The N self-interstitial (N_i) in α-gallium mononitride (charge +1, spin 1, about Cs symmetry, nucleus: Ga with 4 N at 1.92 to 1.95 Å, 4.58 Å from the atom with the most spin, mean of 2 alike) was studied in DFT-HSE06, where its e²qQ/h for ⁶⁹Ga equals -6.86 MHz, its EFG asymmetry parameter η equals 0.32, its integrated spin magnetization in the atom's Voronoi volume equals 0.003 electrons, its atomic s spin population ρ_s (PAW sphere) equals 0.001 electrons, its p-projected spin magnetization within the atom's PAW sphere equals 0.002 electrons and its d-orbital spin population in the atom's PAW sphere equals 0.001 electrons.
Mg on Ga's site in beta-Ga2O3 (C2/m) (charge 0, spin 1/2, on the Ga site with 6 O at a mean 2.00 Å, about C1 symmetry, nucleus: Ga with 4 O at 1.81 to 1.86 Å, 3.29 Å from the atom with the most spin) was studied in PBEsol on HSE06 geometries, where its e²qQ/h for ⁶⁹Ga equals 17.4 MHz and its integrated spin magnetization in the atom's Voronoi volume equals -0.002 electrons.